Computed values

r2SCAN+rVV10 gives the MnNi₃ (0001) surface in P6₃/mmc (4.0-Å-thick slab) (remark: doubtful) a density of states within about 0.2 eV of the Fermi energy of 0.787 states/eV per atom and a spin polarization near the Fermi level of -40.97 %.
HSE predicts that the (010) surface of PtAuAg2 in C2/m (5.6 Å film) has a density of states within about 0.2 eV of the Fermi energy of 0.201 states/eV per atom.
optB88-vdW predicts that the HfRuPdGa (100) surface in I4̄m2 (8.4-Å-thick slab) has a density of states within about 0.2 eV of the Fermi energy of 0.560 states/eV per atom.
WC gives the (11-20) surface of Pd2AsTe in P-6m2 (9.9 Å film) (remark: doubtful) a density of states within about 0.2 eV of the Fermi energy of 0.519 states/eV per atom.
mBEEF predicts that the Ba₄CuZn (101) surface in P4/mmm (11.5-Å-thick slab) has a density of states within about 0.2 eV of the Fermi energy of 0.997 states/eV per atom.
GGA-PBEsol gives the Ti₂Nb₂CN₃ (010) surface in C2/m (6.1-Å-thick slab) a density of states within about 0.2 eV of the Fermi energy of 0.492 states/eV per atom.
HISS gives the (001) surface of WRu12 in Im-3 (10.7 Å film) a density of states within about 0.2 eV of the Fermi energy of 0.761 states/eV per atom.
r²SCAN predicts that MoSiC₂ in R3m has a density of states within about 0.2 eV of the Fermi energy of 0.357 states/eV per atom and an average v_F of 3.172 10⁵ m/s.
DFT-LDA gives the (11-20) surface of CaScSe2 in R-3m (7.9 Å film) a density of states within about 0.2 eV of the Fermi energy of 0.642 states/eV per atom.
DFT-LDA gives the (001) surface of ZrBi in P4/nmm (18.8 Å film) a density of states within about 0.2 eV of the Fermi energy of 0.602 states/eV per atom.
GGA-PBEsol predicts that a (0001) film of Ti2VMo2 (about 14 Å thick (on the ordered crystal's own axes)) has a density of states within about 0.2 eV of the Fermi energy of 1.232 states/eV per atom.
GGA-PBEsol predicts that the (11-20) surface of RhPtCu2 in R3m (8.0 Å film) (remark: doubtful) has a density of states within about 0.2 eV of the Fermi energy of 1.270 states/eV per atom.
GGA-PBEsol predicts that the (110) surface of BaRu2O8 in C2/m (14.1 Å film) has a density of states within about 0.2 eV of the Fermi energy of 0.746 states/eV per atom, a spin polarization near the Fermi level of 74.42 % and a largest on-site spin moment of 0.447 Bohr magnetons.
HSE gives the (100) surface of CuSn2 in Pnma (5.3 Å film) (remark: doubtful) a density of states within about 0.2 eV of the Fermi energy of 0.468 states/eV per atom.
HSE predicts that the CeNiSb₂ (101) surface in P4/nmm (11.8-Å-thick slab) has a density of states within about 0.2 eV of the Fermi energy of 0.606 states/eV per atom.
r²SCAN gives a (110) film of Au₈Ag (slab thickness ca. 12 Å, Miller indices {100} in the underlying cubic lattice, Pt substitution at the outermost Au positions) a density of states within about 0.2 eV of the Fermi energy of 0.715 states/eV per atom.
WC gives a (100) film of NbPt₃ (~9 Å thick) a density of states within about 0.2 eV of the Fermi energy of 0.644 states/eV per atom.
r²SCAN gives the Ru₂IrCo₄ (112̄0) surface in R3m (3.9-Å-thick slab) a density of states within about 0.2 eV of the Fermi energy of 1.032 states/eV per atom, a spin polarization near the Fermi level of -37.98 % and a largest on-site spin moment of 2.169 Bohr magnetons.
HSE predicts that the (10-10) surface of Y3AuAl3Si2 in P-62m (6.0 Å film) has a density of states within about 0.2 eV of the Fermi energy of 0.165 states/eV per atom.
r2SCAN+rVV10 predicts that the Sc₄Ru₂ZnGa (112̄0) surface in R3̄m (11.4-Å-thick slab) has a density of states within about 0.2 eV of the Fermi energy of 0.694 states/eV per atom.
OFR2 gives Y₃Cu₂In₃ in P6̄2m a density of states within about 0.2 eV of the Fermi energy of 0.582 states/eV per atom.
r²SCAN predicts that HfRuPtSi₂ in I4̄m2 has a density of states within about 0.2 eV of the Fermi energy of 0.338 states/eV per atom.
optB86b-vdW predicts that the (100) surface of Ti2Al3 in I4/mmm (8.3 Å film) has a density of states within about 0.2 eV of the Fermi energy of 0.865 states/eV per atom.
PBEsol+SOC gives the VNi₂Al (110) surface in P4/mmm (3.7-Å-thick slab) a density of states within about 0.2 eV of the Fermi energy of 1.065 states/eV per atom, a largest on-site spin moment of 0.611 Bohr magnetons and a maximum magnitude of the site-projected orbital moment of 0.004 Bohr magnetons.